PBEsol run on Ti7Te (Fm-3m), face: (1 0 0) finished: Wulff-averaged surface energy = 1.75 J/m², Wulff area fraction of the main facet family = 40 %, flatness of the minimum-surface-energy crystal shape = 1, equilibrium crystal shape (ECS) elongation = 1, equilibrium morphology sphericity = 0.96, formation energy of a 5-nanometer particle = 0.080 eV atom⁻¹
r2SCAN run on Cr2 Ru1 (Fd-3m) finished: atomic volume = 12 A^3/atom
r2SCAN run on Hf1 N4 Zr2 (Pnma) finished: D_calc = 8.16 g/cm^3, formation energy with respect to competing phases = 16 meV atom⁻¹, cohesive energy of the solid = 7.09 eV atom⁻¹
r2SCAN run on Cu1 K1 Te1 (11-24) (P63/mmc) finished: surface energy = 0.3 J/m²
r2SCAN run on Zn7FeTa16N32 (P1) (remark: the magnetic order is undecided) finished: largest site-resolved magnetic moment = 3.45 Bohr magnetons, saturation magnetization = 0.07 T, ferromagnetic stabilization energy relative to the lowest competing magnetic order = -1 meV per magnetic atom
r2SCAN run on Ba12 O19 V4 (C2) (remark: the magnetic order is undecided) finished: largest site-resolved magnetic moment = 0.84 Bohr magnetons, saturation magnetization = 0.07 T, modulus of the electron spin polarization P(EF) = 100 %, ferromagnetic stabilization energy relative to the lowest competing magnetic order = 4 meV per magnetic atom
r2SCAN run on pucherite (BVO), (010) slab, against: water finished: VBM depth below vacuum (semi-local functional) = 7.64 eV, electron affinity Eea calculated with a semilocal XC functional = 4.85 eV
r2SCAN+rVV10 run on ordered Mg0.2Hg0.8Te (I-4m2) finished: shear modulus = 13 GPa, Young modulus = 36 GPa
r2SCAN+rVV10 run on Ge1 Te4 Tl2 Zn1 (I-42m), neutral V_Te defect, Te-rich finished: energy of formation = 1.4 eV
r2SCAN+rVV10 run on Bi2SbSe3 (P-3m1) finished: D_calc = 7.27 g/cm^3, formation energy with respect to competing phases = 5 meV atom⁻¹, cohesive energy of the solid = 3.03 eV atom⁻¹, density of states at the Fermi level = 0.04 per eV per atom
G0W0 from r2SCAN run on zinc-blende beryllium sulfide finished: calculated QP gap at the G0W0 level = 4.89 eV; vs observed: band gap = 5.5 eV
TASK run on Be1 S4 Zn3 (R3m) finished: excess of the minimum direct energy gap over Eg (DFT, TASK functional) = 0.00 eV
r2SCAN run on Cu1 Fe2 Pd6 (001) (Fmmm) finished: surface energy = 1.8 J/m²
B3LYP run on Ag16Al8B8SeS31 (P1) finished: calculated E_gap = 3.3 eV
r2SCAN+rVV10 run on Gd1 I6 K1 Rb2 (C2) finished: atomic volume = 49 A^3/atom
r2SCAN+rVV10 run on Ag2 Cs1 In1 S3 (P21/c) finished: D_calc = 5.55 g/cm^3, formation energy with respect to competing phases = 19 meV atom⁻¹, cohesive energy of the solid = 3.43 eV atom⁻¹
r2SCAN run on Al3 Ir4 Si1 (I4/mmm) finished: mean energy for a set of vacant lattice sites = 0.72 eV
r2SCAN run on O6 Sn1 Ti2 (P42/mnm) finished: electronic contribution to the dielectric constant from r2SCAN = 5.84
r2SCAN run on CaZn2F6 (Pbcn) finished: D_calc = 4.33 g/cm^3, formation energy with respect to competing phases = 10 meV atom⁻¹, cohesive energy of the solid = 4.28 eV atom⁻¹
r2SCAN run on Nb3 W5 (Im-3m) finished: magnetization M = 0.0 μB per atom
r2SCAN+rVV10 run on Ba2 Li1 Na6 (10-1) (C2/m) finished: surface energy = 0.3 J/m²
r2SCAN run on YPt3P (P4mm), (111) surface (remark: on the Pt side of (111), with the saddle 0.75 eV below the gas) finished: energy barrier for dissociating gaseous H2S on the surface (r²SCAN) = 0.00 eV
r2SCAN run on CsGaS2-mC16 (C2/c) finished: ΔEf = -1.3 eV atom⁻¹
the study of adsorption in HSE06+D4 (starting from r2SCAN+rVV10's structures) run on ScTe5 (Cmcm), (010) surface finished: H adsorption energy (HSE06+D4) = 0.43 eV